Calculations on monoclinic TaW$_2$Ga$_4$ (C2/m) with DFT (r2SCAN) yield a mass per unit volume of 12.66 g/cm³, an average distance from each atom to its closest neighbor of 2.590 Å and an average distance from Ga to its 2 nearest neighbors of 2.565 Å.

Calculations on CsCl-type NiAl with OFR2 yield a density of states within about 0.4 eV of the Fermi energy of 0.434 states/eV per atom.

Calculations on tetragonal Sc$_5$PdNi$_4$ (P4/mmm) with AM05 yield a calculated band-gap energy of 0.00 eV.

With DFT-PBEsol, we obtain for the (111) cubic Sc$_2$Ni$_6$B surface (Fm-3m) (17.3 Å film) a surface energy of 1.82 J m-2.

Calculations on the (101) tetragonal Zr$_3$RuFe$_2$ surface (P4/mmm) (9.0 Å film) with hybrid DFT (HSE06) (remark: doubtful) yield a work function φ of 3.68 eV.

Calculations on $\mathrm{V_{Ti}}^{×}$ in monoclinic BaSrTiSe$_4$ (P2$_1$/m) (28-atom cell) with N12 yield a calculated largest energy gap near the Fermi level of 1.360 eV and a calculated occupied-unoccupied gap of 1.360 eV.

Calculations on the (001) surface of Y5SnS4 (I4/m) (11.2 Å film) with DFT (r2SCAN) yield a work function φ of 2.90 eV.

Calculations on $\mathrm{V_{Te}}^{×}$ (site 3 of 4) in orthorhombic ordered Cd$_{0.125}$Zn$_{0.875}$Se$_{0.25}$Te$_{0.75}$ (Pmm2) (32-atom cell, from the pure elements) with SG4 (remark: doubtful: it includes the strain energy of another functional's geometry) yield a ΔE$_f$ of 2.81 eV.

With rVV10, we obtain for $\mathrm{Cl_{Se}}$ (site 4 of 4) in triclinic Se$_2$F (P1) (12.5% Cl) (remark: doubtful) a total magnetization of the cell of 0.494 μB and a largest on-site spin moment of 0.097 μB.

Calculations on a (100) film of ScZr2Co (about 9 Å thick (on the ordered crystal's own axes), with Ni for the outermost Co) with DFT-PBEsol yield a work function φ of 3.59 eV.

With WC, we obtain for a (100) film of MnAu$_3$ (about 8 Å thick) a work function φ of 4.56 eV.

With rVV10, we obtain for Hf2TiV2Se10 (P-3m1) a length of lattice vector a of 3.642 Å and a lattice parameter c of 30.23 Å.

Calculations on a neutral Ag vacancy in L11 PdAg (R-3m) (32-atom cell) with DFT-PBEsol yield a density of states within about 0.4 eV of the Fermi energy of 0.538 states/eV per atom.

With DFT-PBEsol, we obtain for $\mathrm{Se_{Te}}$ (5-fold site) in a sheet of InSbTe$_2$ (1 in 16) a density of states within about 0.4 eV of the Fermi energy of 0.301 states/eV per atom.

With r2SCAN+SOC, we obtain for $\mathrm{Li_{i}}^{×}$ in monoclinic NaTlCdTe$_2$ (C2/m) (30-atom cell) a calculated largest energy gap near the Fermi level of 1.194 eV and a calculated occupied-unoccupied gap of 0.000 eV.

With HISS, we obtain for a (010) film of TiRh$_2$ (about 8 Å thick, with Ni for the outermost Rh) a work function φ of 4.02 eV.

Calculations on $\mathrm{Pb_{Te}}^{×}$ (site 2 of 3) in tetragonal Pb$_7$SeTe$_6$ (I4/mmm) (28-atom cell, from the pure elements) with r2SCAN+rVV10 (remark: doubtful) yield a ΔE$_f$ of 1.84 eV.

Calculations on $\mathrm{Nb_{i}}^{×}$ in monoclinic TaNbO$_5$ (P2/m) (28-atom cell, from the pure elements) with WC (remark: doubtful: it includes the strain energy of another functional's geometry) yield a ΔE$_f$ of 0.26 eV.

With SevenNet-0 (machine-learned potential), we obtain for Ba2Cu3O5 (Cmmm) an E$_{form}$ of -1.45 eV/atom.

Calculations on TaNbSn (I4mm) with DFT-PBEsol yield an E$_{form}$ of -0.13 eV/atom.

With MACE-MPA-0 (machine-learned potential), we obtain for orthorhombic YCoIr$_4$ (Cmmm) an E$_{form}$ of -0.27 eV/atom.

With MS-B86bl, we obtain for $\mathrm{V_{Ba}}^{×}$ in tetragonal BaAg$_2$Al$_2$ (I4/mmm) (25-atom cell) a density of states within about 0.4 eV of the Fermi energy of 0.534 states/eV per atom.

With MACE-MPA-0 (machine-learned potential), we obtain for Mg2CuNiGe2 (Ibam) a Voigt–Reuss–Hill shear modulus of 30.45 GPa, a VRH Young's modulus of 80.50 GPa, a Hill-averaged Poisson ratio of 0.322, a longitudinal sound velocity v$_l$ (polycrystalline) of 4.654 km/s, a transverse elastic wave velocity in the polycrystal of 2.386 km/s and a Debye temperature from elastic wave velocities of 313.4 K.

With DFT (LDA), we obtain for a sheet of Hf3S2Se3Te (Cm) (2 layers) (remark: doubtful: the gap is so narrow that the bands may be crossed or inverted) a calculated band-gap energy of 0.06 eV.